According to SevenNet-0 (machine-learned potential), rhombohedral Be₆CdS₇ (space group R3m) (remark: without LO-TO splitting) has a top zone-centre optical mode of 623 cm⁻¹.

According to DFT (r2SCAN), rhombohedral BaLaO₆RuSr (space group R3) (+3% uniaxial strain parallel to [11-20]) (remark: not the ground state; without LO-TO splitting) has a top zone-centre optical mode of 719 cm⁻¹.

At the DFT (r2SCAN) level, trigonal GeSiW (space group P3₂12) (at the lattice parameters of TaSiGe) (remark: without LO-TO splitting) shows a top zone-centre optical mode of 349 cm⁻¹.

At the SevenNet-l3i5 (machine-learned potential) level, Ba2MoZnN (space group P4/mmm) (remark: without LO-TO splitting) shows a top zone-centre optical mode of 251 cm⁻¹.

At the vdW-DF-C09 level, Ir3Cu (space group P4/mmm) (remark: without LO-TO splitting) shows a top zone-centre optical mode of 240 cm⁻¹.

According to DFT (PBEsol), cubic Pb₅Rh₄Sn₃ (space group P-43m) (remark: without LO-TO splitting) has a top zone-centre optical mode of 158 cm⁻¹.

At the DFT (r2SCAN) level, cubic diamond (C) (+2.4% uniaxial strain parallel to [111]) (remark: without LO-TO splitting) shows a top zone-centre optical mode of 1319 cm⁻¹. In the lab, unstrained C (diamond, Fd-3m) shows a highest zone-centre phonon of 1332 cm⁻¹ (single crystal, Raman).

According to DFT (r2SCAN), tetragonal ordered Li₀.₅Na₀.₅AlS₂ (space group I-4) (remark: without LO-TO splitting) has a top zone-centre optical mode of 446 cm⁻¹.